Within DFT (PBE), orthorhombic In₂AlN₃ in Cmc2₁ (+1% equibiaxial strain in (001)) is found to have a calculated smallest direct gap of 0.495 eV.